Relaxed structures from a DFT study of N2 adsorbed on Ru(0001) precovered with 2.9 tmm per nm²

They can include metastable forms and reference structures, such as a clean host or a free molecule. Learned potentials proposed many of the starting structures, and made any amorphous part.

A slab (C12H18N2Ru64), relaxed in rev-vdW-DF2 with the first 32 atoms held:
96
Lattice="10.8425 0 0 -5.4212 9.3898 0 0 0 25" pbc="T T F"
Ru 0 1.565 6
Ru 2.711 1.565 6
Ru 5.421 1.565 6
Ru 8.132 1.565 6
Ru -1.355 3.912 6
Ru 1.355 3.912 6
Ru 4.066 3.912 6
Ru 6.777 3.912 6
Ru -2.711 6.26 6
Ru 0 6.26 6
Ru 2.711 6.26 6
Ru 5.421 6.26 6
Ru -4.066 8.607 6
Ru -1.355 8.607 6
Ru 1.355 8.607 6
Ru 4.066 8.607 6
Ru 1.355 0.783 8.138
Ru 4.066 0.783 8.138
Ru 6.777 0.783 8.138
Ru 9.487 0.783 8.138
Ru 0 3.13 8.138
Ru 2.711 3.13 8.138
Ru 5.421 3.13 8.138
Ru 8.132 3.13 8.138
Ru -1.355 5.477 8.138
Ru 1.355 5.477 8.138
Ru 4.066 5.477 8.138
Ru 6.777 5.477 8.138
Ru -2.711 7.825 8.138
Ru 0 7.825 8.138
Ru 2.711 7.825 8.138
Ru 5.421 7.825 8.138
Ru 4.087 8.616 10.249
Ru 0 1.568 10.27
Ru 2.716 1.562 10.265
Ru 5.41 1.565 10.269
Ru 8.146 1.563 10.265
Ru -1.349 3.897 10.255
Ru 1.359 3.895 10.283
Ru 4.065 3.896 10.277
Ru 6.782 3.903 10.264
Ru -2.707 6.263 10.266
Ru 0.007 6.26 10.259
Ru 2.713 6.253 10.262
Ru 5.418 6.27 10.277
Ru -4.061 8.596 10.255
Ru -1.359 8.609 10.276
Ru 1.349 8.607 10.26
Ru 6.793 0.811 12.296
Ru -1.345 5.536 12.337
Ru 1.378 5.464 12.293
Ru 4.092 5.476 12.306
Ru 6.769 5.487 12.294
Ru -2.746 7.803 12.306
Ru -0.001 7.839 12.296
Ru 2.649 7.793 12.336
Ru 1.326 0.748 12.397
Ru 4.074 0.75 12.369
Ru 9.42 0.762 12.36
Ru 2.711 3.126 12.379
Ru 5.447 3.127 12.354
Ru -0.005 3.167 12.371
Ru 8.135 3.174 12.364
Ru 5.395 7.757 12.367
N 1.124 0.549 14.305
C 8.767 0.221 14.394
C 4.579 7.344 14.366
C 3.334 8.136 14.418
C 4.22 0.843 14.53
C 4.165 2.293 14.507
C 5.408 3.02 14.499
C 2.938 3.058 14.534
C -0.073 3.717 14.474
C 8.271 3.715 14.465
C -1.322 4.459 14.468
C -1.34 5.893 14.503
C 2.076 7.448 14.454
H 4.394 6.284 14.641
H 7.786 0.632 14.696
H 0.787 4.314 14.802
H 7.425 4.323 14.805
H 2.08 6.399 14.776
H 1.198 8.011 14.794
H 5.187 0.454 14.873
H 6.261 2.451 14.877
H 5.356 4.031 14.922
H 3.076 4.08 14.915
H -2.265 6.367 14.852
H -0.433 6.393 14.857
H 3.387 0.318 14.997
H 9.556 0.704 14.988
H 2.078 2.571 14.983
H -0.12 2.757 15.004
H 8.322 2.758 15.001
H 5.42 7.715 14.97
N 1.011 0.434 15.425

A slab (C12H18N2Ru64), relaxed in rev-vdW-DF2 with the first 32 atoms held:
96
Lattice="10.8425 0 0 -5.4212 9.3898 0 0 0 25" pbc="T T F"
Ru 0 1.565 6
Ru 2.711 1.565 6
Ru 5.421 1.565 6
Ru 8.132 1.565 6
Ru -1.355 3.912 6
Ru 1.355 3.912 6
Ru 4.066 3.912 6
Ru 6.777 3.912 6
Ru -2.711 6.26 6
Ru 0 6.26 6
Ru 2.711 6.26 6
Ru 5.421 6.26 6
Ru -4.066 8.607 6
Ru -1.355 8.607 6
Ru 1.355 8.607 6
Ru 4.066 8.607 6
Ru 1.355 0.783 8.138
Ru 4.066 0.783 8.138
Ru 6.777 0.783 8.138
Ru 9.487 0.783 8.138
Ru 0 3.13 8.138
Ru 2.711 3.13 8.138
Ru 5.421 3.13 8.138
Ru 8.132 3.13 8.138
Ru -1.355 5.477 8.138
Ru 1.355 5.477 8.138
Ru 4.066 5.477 8.138
Ru 6.777 5.477 8.138
Ru -2.711 7.825 8.138
Ru 0 7.825 8.138
Ru 2.711 7.825 8.138
Ru 5.421 7.825 8.138
Ru 0.017 6.269 10.25
Ru -0.001 1.572 10.262
Ru 2.716 1.567 10.258
Ru 5.42 1.569 10.258
Ru 8.139 1.567 10.255
Ru -1.35 3.893 10.252
Ru 1.354 3.907 10.277
Ru 4.072 3.906 10.261
Ru 6.785 3.905 10.277
Ru -2.716 6.269 10.257
Ru 2.722 6.265 10.278
Ru 5.424 6.264 10.283
Ru -4.064 8.603 10.279
Ru -1.351 8.609 10.274
Ru 1.363 8.605 10.278
Ru 4.072 8.611 10.258
Ru 1.345 0.797 12.301
Ru 6.786 0.797 12.298
Ru 1.39 5.473 12.305
Ru 4.067 5.471 12.306
Ru 6.756 5.452 12.324
Ru -1.345 5.556 12.319
Ru -2.729 7.834 12.309
Ru 0.021 7.837 12.304
Ru 4.06 0.742 12.357
Ru 9.485 0.806 12.374
Ru 2.694 3.124 12.362
Ru 5.428 3.115 12.367
Ru 0.001 3.192 12.373
Ru 8.12 3.189 12.358
Ru 2.705 7.825 12.379
Ru 5.426 7.821 12.378
C 8.139 4.181 14.324
C -0.17 4.037 14.407
C -1.395 4.849 14.405
C -1.325 6.282 14.427
C 9.483 0.594 14.529
C 4.025 0.743 14.523
C 4.038 2.189 14.508
C 2.796 2.934 14.514
C 5.298 2.905 14.514
C 4.047 8.528 14.526
H 7.302 4.865 14.589
C 2.781 7.819 14.553
C 5.303 7.799 14.55
H 0.711 4.608 14.746
H -2.226 6.831 14.737
H -0.387 6.745 14.763
H 3.104 0.283 14.904
H 4.932 0.266 14.917
H -0.439 1.029 14.935
H 6.146 2.318 14.891
H 1.928 2.377 14.886
H 8.042 3.262 14.923
H 2.866 3.94 14.948
H 2.827 6.795 14.944
H 5.237 6.773 14.931
H 8.583 1.058 14.952
H -0.247 3.095 14.972
H 5.255 3.908 14.96
H -4.693 8.351 14.975
H 1.94 8.389 14.964
N 1.229 0.847 17.203
N 0.93 1.374 18.122

A slab (C12H18N2Ru64), relaxed in rev-vdW-DF2 with the first 32 atoms held:
96
Lattice="10.8425 0 0 -5.4212 9.3898 0 0 0 25" pbc="T T F"
Ru 0 1.565 6
Ru 2.711 1.565 6
Ru 5.421 1.565 6
Ru 8.132 1.565 6
Ru -1.355 3.912 6
Ru 1.355 3.912 6
Ru 4.066 3.912 6
Ru 6.777 3.912 6
Ru -2.711 6.26 6
Ru 0 6.26 6
Ru 2.711 6.26 6
Ru 5.421 6.26 6
Ru -4.066 8.607 6
Ru -1.355 8.607 6
Ru 1.355 8.607 6
Ru 4.066 8.607 6
Ru 1.355 0.783 8.138
Ru 4.066 0.783 8.138
Ru 6.777 0.783 8.138
Ru 9.487 0.783 8.138
Ru 0 3.13 8.138
Ru 2.711 3.13 8.138
Ru 5.421 3.13 8.138
Ru 8.132 3.13 8.138
Ru -1.355 5.477 8.138
Ru 1.355 5.477 8.138
Ru 4.066 5.477 8.138
Ru 6.777 5.477 8.138
Ru -2.711 7.825 8.138
Ru 0 7.825 8.138
Ru 2.711 7.825 8.138
Ru 5.421 7.825 8.138
Ru -1.35 3.894 10.248
Ru -0.001 1.573 10.256
Ru 2.718 1.576 10.26
Ru 5.42 1.577 10.261
Ru 8.141 1.571 10.254
Ru 1.363 3.911 10.273
Ru 4.072 3.907 10.26
Ru 6.781 3.909 10.273
Ru -2.719 6.265 10.26
Ru 0.018 6.266 10.257
Ru 2.72 6.267 10.285
Ru 5.424 6.267 10.286
Ru -4.067 8.603 10.279
Ru -1.35 8.599 10.259
Ru 1.369 8.603 10.279
Ru 4.072 8.595 10.258
Ru 4.065 0.711 12.347
Ru 1.354 0.801 12.29
Ru 6.782 0.8 12.289
Ru 1.371 5.46 12.314
Ru 6.765 5.453 12.317
Ru -1.35 5.553 12.315
Ru -2.728 7.82 12.3
Ru 0.024 7.827 12.296
Ru 9.49 0.834 12.358
Ru 2.701 3.07 12.364
Ru 5.432 3.069 12.364
Ru 0.013 3.197 12.356
Ru 8.125 3.197 12.355
Ru 4.068 5.461 12.417
Ru 2.699 7.854 12.384
Ru 5.438 7.855 12.385
N 4.057 5.333 14.335
C -0.082 4.128 14.359
C 8.193 4.131 14.351
C -1.364 4.851 14.404
C -1.362 6.284 14.423
C 4.064 0.361 14.512
C 9.488 0.845 14.517
C 4.061 1.793 14.481
C 2.775 2.494 14.46
C 5.345 2.501 14.461
C 2.77 8.118 14.541
C 5.355 8.114 14.543
C 4.064 8.791 14.519
H 7.344 4.791 14.635
H 1.942 1.83 14.75
H 0.768 4.78 14.65
H -2.284 6.789 14.742
H -0.441 6.787 14.747
H 6.18 1.841 14.75
H -0.442 1.301 14.912
H 8.579 1.307 14.912
H -4.676 8.769 14.889
H 1.961 8.777 14.884
H -2.273 9.259 14.857
H -0.439 9.262 14.856
H -0.029 3.204 14.952
H 8.13 3.213 14.955
H 2.721 3.428 15.027
H 5.393 3.434 15.03
H 2.723 7.147 15.035
H 5.398 7.141 15.032
N 4.049 5.273 15.464

A slab (C12H18N2Ru64), relaxed in rev-vdW-DF2 with the first 32 atoms held:
96
Lattice="10.8425 0 0 -5.4212 9.3898 0 0 0 25" pbc="T T F"
Ru 0 1.565 6
Ru 2.711 1.565 6
Ru 5.421 1.565 6
Ru 8.132 1.565 6
Ru -1.355 3.912 6
Ru 1.355 3.912 6
Ru 4.066 3.912 6
Ru 6.777 3.912 6
Ru -2.711 6.26 6
Ru 0 6.26 6
Ru 2.711 6.26 6
Ru 5.421 6.26 6
Ru -4.066 8.607 6
Ru -1.355 8.607 6
Ru 1.355 8.607 6
Ru 4.066 8.607 6
Ru 1.355 0.783 8.138
Ru 4.066 0.783 8.138
Ru 6.777 0.783 8.138
Ru 9.487 0.783 8.138
Ru 0 3.13 8.138
Ru 2.711 3.13 8.138
Ru 5.421 3.13 8.138
Ru 8.132 3.13 8.138
Ru -1.355 5.477 8.138
Ru 1.355 5.477 8.138
Ru 4.066 5.477 8.138
Ru 6.777 5.477 8.138
Ru -2.711 7.825 8.138
Ru 0 7.825 8.138
Ru 2.711 7.825 8.138
Ru 5.421 7.825 8.138
Ru -2.719 6.271 10.25
Ru 0.001 1.569 10.257
Ru 2.718 1.568 10.258
Ru 5.422 1.569 10.259
Ru 8.14 1.57 10.261
Ru -1.351 3.892 10.252
Ru 1.358 3.907 10.277
Ru 4.072 3.906 10.262
Ru 6.789 3.906 10.278
Ru 0.017 6.27 10.253
Ru 2.719 6.265 10.284
Ru 5.42 6.265 10.28
Ru -4.062 8.605 10.278
Ru -1.35 8.61 10.274
Ru 1.365 8.604 10.279
Ru 4.071 8.612 10.259
Ru 1.351 0.797 12.299
Ru 6.791 0.798 12.3
Ru 1.38 5.456 12.321
Ru 4.07 5.472 12.308
Ru 6.747 5.465 12.31
Ru -1.355 5.554 12.31
Ru -2.727 7.831 12.308
Ru 0.023 7.84 12.306
Ru 4.07 0.743 12.358
Ru 9.492 0.81 12.376
Ru 2.706 3.118 12.364
Ru 5.439 3.123 12.366
Ru 0.015 3.19 12.358
Ru 8.134 3.194 12.372
Ru 2.71 7.826 12.383
Ru 5.432 7.827 12.378
C -0.028 4.204 14.321
C 8.276 4.1 14.387
C -1.325 4.891 14.396
C -1.377 6.327 14.404
C 9.489 0.614 14.534
C 4.098 0.749 14.524
C 4.082 2.196 14.51
C 2.822 2.91 14.515
C 5.325 2.942 14.517
C 4.084 8.549 14.527
H 0.821 4.874 14.582
C 2.831 7.816 14.553
C 5.351 7.84 14.552
H 7.401 4.691 14.712
H -2.31 6.804 14.737
H -0.471 6.87 14.71
H 3.193 0.272 14.921
H 5.02 0.292 14.906
H 8.571 1.051 14.946
H 1.973 2.322 14.889
H 6.19 2.386 14.899
H 0.056 3.283 14.921
H 5.252 3.949 14.949
H 2.902 6.791 14.937
H 5.306 6.818 14.947
H -0.451 1.078 14.952
H 8.322 3.162 14.963
H 2.862 3.912 14.962
H -4.651 8.413 14.961
H 1.982 8.366 14.98
N 1.343 5.783 17.255
N 0.573 6.548 17.44

A slab (C12H18N2Ru64), relaxed in rev-vdW-DF2 with the first 32 atoms held:
96
Lattice="10.8425 0 0 -5.4212 9.3898 0 0 0 25" pbc="T T F"
Ru 0 1.565 6
Ru 2.711 1.565 6
Ru 5.421 1.565 6
Ru 8.132 1.565 6
Ru -1.355 3.912 6
Ru 1.355 3.912 6
Ru 4.066 3.912 6
Ru 6.777 3.912 6
Ru -2.711 6.26 6
Ru 0 6.26 6
Ru 2.711 6.26 6
Ru 5.421 6.26 6
Ru -4.066 8.607 6
Ru -1.355 8.607 6
Ru 1.355 8.607 6
Ru 4.066 8.607 6
Ru 1.355 0.783 8.138
Ru 4.066 0.783 8.138
Ru 6.777 0.783 8.138
Ru 9.487 0.783 8.138
Ru 0 3.13 8.138
Ru 2.711 3.13 8.138
Ru 5.421 3.13 8.138
Ru 8.132 3.13 8.138
Ru -1.355 5.477 8.138
Ru 1.355 5.477 8.138
Ru 4.066 5.477 8.138
Ru 6.777 5.477 8.138
Ru -2.711 7.825 8.138
Ru 0 7.825 8.138
Ru 2.711 7.825 8.138
Ru 5.421 7.825 8.138
Ru 0.019 6.27 10.247
Ru -0.001 1.573 10.264
Ru 2.716 1.568 10.258
Ru 5.419 1.569 10.259
Ru 8.139 1.566 10.255
Ru -1.349 3.892 10.252
Ru 1.353 3.907 10.278
Ru 4.071 3.906 10.262
Ru 6.784 3.906 10.277
Ru -2.717 6.27 10.256
Ru 2.723 6.265 10.278
Ru 5.424 6.263 10.284
Ru -4.064 8.603 10.279
Ru -1.351 8.61 10.274
Ru 1.363 8.606 10.278
Ru 4.072 8.612 10.259
Ru 1.344 0.797 12.301
Ru 6.785 0.797 12.298
Ru 6.76 5.447 12.329
Ru 1.392 5.475 12.305
Ru 4.066 5.471 12.307
Ru -1.343 5.555 12.311
Ru -2.729 7.835 12.309
Ru 0.021 7.836 12.304
Ru 4.058 0.742 12.357
Ru 9.485 0.808 12.376
Ru 2.692 3.124 12.364
Ru 5.425 3.114 12.368
Ru -0.001 3.194 12.376
Ru 8.118 3.188 12.354
Ru 2.704 7.828 12.379
Ru 5.425 7.822 12.379
C 8.113 4.232 14.297
C -0.198 4.051 14.411
C -1.412 4.88 14.396
C -1.322 6.314 14.409
C 9.485 0.607 14.533
C 4.012 0.745 14.524
C 4.028 2.191 14.509
C 2.787 2.937 14.517
C 5.29 2.904 14.515
H 7.279 4.934 14.54
C 5.288 7.803 14.548
C 4.038 8.541 14.526
C 2.768 7.839 14.553
H -2.216 6.879 14.706
H 0.688 4.609 14.759
H -0.381 6.766 14.752
H 3.089 0.287 14.903
H 4.916 0.266 14.922
H -0.433 1.033 14.943
H 6.136 2.314 14.892
H 1.919 2.382 14.894
H 7.982 3.324 14.909
H 2.859 3.944 14.95
H 2.808 6.817 14.949
H 5.211 6.777 14.928
H 8.589 1.079 14.954
H -0.293 3.109 14.973
H 5.251 3.906 14.963
H -4.705 8.346 14.98
H 1.929 8.416 14.96
N 6.804 5.83 17.286
N -3.394 6.719 17.352
